Simulation summary

Crystal & System & Functional & Remark & Adsorption energy, negative when adsorption is favourable [eV] \\
\hline
CH$_4$ on the fully Si–Cl terminated Si(111) surface & coverage 0.87 per nm², intact & RPBE-D3//r2SCAN+rVV10 & not checked against measurements & -0.11 \\
iPrOH adsorbed on bare AlN(10-10) & coverage 1.08 per nm², intact & ωB97M-V//r2SCAN+rVV10 & not checked against measurements; at best metastable, as a reacted form is lower in r2SCAN+rVV10 & -1.82 \\
aniline adsorbed on Ge(100)-(2×1), with one Cl on each dimer atom & coverage 0.78 per nm², intact & RPBE-D3//r2SCAN+rVV10 & not checked against measurements & -0.25 \\
MoO$_2$Cl$_2$ on hydroxyl-covered monoclinic HfO$_2$ ($\bar{1}$11) with μ1-OH, bridging OH and H$_2$O densities of 2.3, 2.3 and 2.3 nm⁻², respectively & coverage 0.76 per nm², intact & RPA+rSE@PBEsol//r2SCAN+rVV10 & not checked against measurements; a bond of the surface opens & -2.48 \\